r2SCAN+rVV10 with HSE06 band edges predicts that a Cmcm ZrSi$_{2}$(001) contact to Fm-3m GeTe(100), coincidence cell 4 (remark: this method failed a lab check: a barrier's change between two metals on one substrate) has an electron Schottky barrier of 0.433 eV and a hole Schottky barrier of -0.151 eV.

r2SCAN with HSE06 band edges predicts that Zn on top of Ga$_{2}$AsP(001) (remark: this method failed a lab check: a barrier's change between two contacts on one III–V crystal; this method failed a lab check: a barrier's change between two nitrides or other such compounds on Si or Ge) has an electron Schottky barrier of 1.32 eV and a hole Schottky barrier of 0.491 eV.

r2SCAN+rVV10 with HSE06 band edges gives Fm-3m TiN(100) on I4/mcm BaTe2(101) (remark: this method failed a lab check: a barrier's change between two metals on one substrate) an electron Schottky barrier of 0.988 eV and a hole Schottky barrier of 0.0914 eV.

r2SCAN+rVV10 with HSE06 band edges predicts that a P6$_{3}$/mmc Ti$_{3}$SiC$_{2}$(0001) contact to P-3m1 La$_{2}$O$_{3}$(0001) (remark: this method failed a lab check: a barrier's change between two metals on one substrate) has an electron Schottky barrier of 0.739 eV and a hole Schottky barrier of 4.54 eV.

r2SCAN+rVV10 with HSE06 band edges predicts that a Fm-3m Al(100) contact to Fm-3m KH(100) (remark: this method failed a lab check: a barrier's change between two metals on one substrate) has an electron Schottky barrier of 2.22 eV and a hole Schottky barrier of 2.29 eV.

r2SCAN+rVV10 with HSE06 band edges gives a Fm-3m Al(111) contact to R-3m Ba$_{3}$V$_{2}$O$_{8}$(0001) (remark: this method failed a lab check: a barrier's change between two metals on one substrate) an electron Schottky barrier of 0.531 eV and a hole Schottky barrier of 4.81 eV.

r2SCAN+rVV10 with HSE06 band edges gives a Pnma SrNbO$_{3}$(100) contact to Pnma LaLuO$_{3}$(100) (remark: this method failed a lab check: a barrier's change between two metals on one substrate) an electron Schottky barrier of 2.18 eV and a hole Schottky barrier of 4.37 eV.

r2SCAN+rVV10 with HSE06 band edges gives P-62m Pd2Si(11-21) on Pnma GdScO3(110) (remark: this method failed a lab check: a barrier's change between two metals on one substrate; 4f levels left out) an electron Schottky barrier of 3.09 eV and a hole Schottky barrier of 3.19 eV.

r2SCAN+rVV10 with HSE06 band edges predicts that monolayer InSe/Mo(110) (remark: the sheet didn't stay whole; this method failed a lab check: a barrier's change between two contacts, against spectra) has an electron Schottky barrier of 0.947 eV and a hole Schottky barrier of 1.47 eV.

r2SCAN+rVV10 with HSE06 band edges gives Im-3m Na(100) on Pm-3m RbCaF3(100), fit 3 (remark: this method failed a lab check: a barrier's change between two metals on one substrate) an electron Schottky barrier of 1.38 eV and a hole Schottky barrier of 7.34 eV.

r2SCAN+rVV10 with HSE06 band edges gives Fm-3m ErAs(100) on Pnma Sb2Se3(101), fit 3 (remark: this method failed a lab check: a barrier's change between two metals on one substrate; 4f levels left out) an electron Schottky barrier of 0.0428 eV and a hole Schottky barrier of 1.30 eV.

r2SCAN+rVV10 with HSE06 band edges gives an I4/mmm Pt$_{2}$Si(112) contact to F-43m GaAs(110) (remark: this method failed a lab check: a barrier's change between two metals on one substrate) an electron Schottky barrier of 0.712 eV and a hole Schottky barrier of 0.593 eV.

r2SCAN+rVV10 with HSE06 band edges predicts that monolayer MoSSe (S side down) on Ru(10-10) (remark: this method failed a lab check: a barrier's change between two contacts, against spectra) has an electron Schottky barrier of 0.651 eV and a hole Schottky barrier of 1.30 eV.

r2SCAN+rVV10 with HSE06 band edges predicts that a Pbcn Mo$_{2}$C(101) contact to Pbam PbZrO$_{3}$(011) (remark: this method failed a lab check: a barrier's change between two metals on one substrate) has an electron Schottky barrier of 1.01 eV and a hole Schottky barrier of 2.53 eV.

r2SCAN+rVV10 with HSE06 band edges gives W(110) on CaF2(111) (fluorite structure) an electron Schottky barrier of 3.55 eV.

r2SCAN+rVV10 with HSE06 band edges predicts that an Im-3m V(110) contact to F-43m GaN(110) (remark: this method failed a lab check: a barrier's change between two metals on one substrate) has an electron Schottky barrier of 0.526 eV and a hole Schottky barrier of 2.48 eV.